First-principles data

wurtzite AlN in P63mc, S on N's site next to Si on Al's site, charge +1, spin 1/2, about Cs symmetry by r2SCAN on HSE06 geometries → combined contribution of all aluminum atoms to the net spin magnetisation 0.25 electrons, combined contribution of all nitrogen atoms to the net spin magnetisation 0.36 electrons, combined contribution of all sulfur atoms to the net spin magnetisation 0.01 electrons, combined contribution of all silicon atoms to the net spin magnetisation 0.38 electrons